| Compound | Space group | Theory | Result |
|---|---|---|---|
| VRhAs | P-62m, #189 | DFT (r2SCAN) | avg. Bader vol. (V) 10.8 Å^3; avg. Bader vol. (Rh) 16.6 Å^3; avg. Bader vol. (As) 16.7 Å^3 |
| K<sub>2</sub>PmHoTe<sub>4</sub> | P2/m, #10 | r2SCAN+rVV10 | avg. Bader vol. (K) 22.2 Å^3; avg. Bader vol. (Pm) 20.6 Å^3; avg. Bader vol. (Ho) 17.7 Å^3; avg. Bader vol. (Te) 50.2 Å^3 |
| MgCuAs<sub>2</sub> | Fmmm, #69 | DFT (r2SCAN) | avg. Bader vol. (Mg) 6.3 Å^3; avg. Bader vol. (Cu) 13.5 Å^3; avg. Bader vol. (As) 26.2 Å^3 |
| Ca<sub>2</sub>Rh<sub>3</sub>CuGe<sub>4</sub> | P-4m2, #115 | DFT (r2SCAN) | avg. Bader vol. (Ca) 13.5 Å^3; avg. Bader vol. (Rh) 21.5 Å^3; avg. Bader vol. (Cu) 15.1 Å^3; avg. Bader vol. (Ge) 18.0 Å^3 |